At the optB86b-vdW on r2SCAN geometries level, Cd diffusion via vacancies in WC (tungsten carbide) (P-6m2) (on C's site, paired with a vacancy of C) (remark: the same calculation in r2SCAN missed its lab check; an upper bound) shows an activation energy for diffusion with a frozen-in vacancy concentration of 2.41 eV. At the RPBE on r2SCAN geometries level, Cu diffusion via vacancies in RuSi (ruthenium monosilicide) (Pm-3m) (on Si's site, paired with a vacancy of Si) (remark: the same calculation in r2SCAN missed its lab check; may not be converged with the cell's size) shows an activation energy for diffusion with a frozen-in vacancy concentration of 2.21 eV. At the PBEsol on r2SCAN geometries level, Zr diffusion via vacancies in AlCTa2 (P63/mmc) (starting from Zr on Al's site and a vacancy of Al, whose lowest pair has Zr moved to Ta's site) (remark: the same calculation in r2SCAN missed its lab check) shows an activation energy for diffusion with a frozen-in vacancy concentration of 1.04 eV. According to optB86b-vdW on r2SCAN geometries, Sc diffusion via vacancies in CoSi2 (cobalt disilicide) (Fm-3m) (starting from Sc on Co's site and a vacancy of Co, whose lowest pair has Sc moved to Si's site) (remark: the same calculation in r2SCAN missed its lab check) has an activation energy for diffusion with a frozen-in vacancy concentration of 0.73 eV. According to PBEsol on r2SCAN geometries, Sb diffusion via vacancies in TiC (titanium carbide) (Fm-3m) (on Ti's site, paired with a vacancy of Ti) (remark: the same calculation in r2SCAN missed its lab check; a lower path may be missing) has an activation energy for diffusion with a frozen-in vacancy concentration of 3.57 eV. At the optB86b-vdW on r2SCAN geometries level, Cr diffusion via vacancies in HfB2 (hafnium diboride) (P6/mmm) (on Hf's site, paired with a vacancy of Hf) (remark: the same calculation in r2SCAN missed its lab check; may not be converged with the cell's size) shows an activation energy for diffusion with a frozen-in vacancy concentration of 5.24 eV. At the PBEsol on r2SCAN geometries level, Hf diffusion via vacancies in V2AlC (vanadium aluminum carbide) (P63/mmc) (on Al's site, paired with a vacancy of Al) (remark: the same calculation in r2SCAN missed its lab check) shows an activation energy for diffusion with a frozen-in vacancy concentration of 0.86 eV. According to DFT-r2SCAN, Os diffusion via vacancies in TiB2 (titanium diboride) (P6/mmm) (on Ti's site, paired with a vacancy of Ti) (remark: this method missed its lab check; may not be converged with the cell's size) has an activation energy for diffusion with a frozen-in vacancy concentration of 4.97 eV. According to DFT-r2SCAN, Zr diffusion via vacancies in PtAl2 (platinum dialuminide) (Fm-3m) (on Al's site, paired with a vacancy of Al) (remark: this method missed its lab check) has an activation energy for diffusion with a frozen-in vacancy concentration of 0.81 eV. According to PBEsol on r2SCAN geometries, K migration by the vacancy mechanism in Ta2N (P-31m) (on Ta's site, paired with a vacancy of Ta) (remark: the same calculation in r2SCAN missed its lab check) has an activation energy for diffusion with a frozen-in vacancy concentration of 3.58 eV. According to DFT-r2SCAN, Hf diffusion via vacancies in TiN (titanium nitride) (Fm-3m) (on Ti's site, paired with a vacancy of Ti) (remark: this method missed its lab check) has an activation energy for diffusion with a frozen-in vacancy concentration of 4.57 eV. At the DFT-r2SCAN level, Ag diffusion via vacancies in Ni3Si (trinickel silicide) (Pm-3m) (on Ni's site, paired with a vacancy of Ni) (remark: this method missed its lab check; an upper bound) shows an activation energy for diffusion with a frozen-in vacancy concentration of 0.93 eV.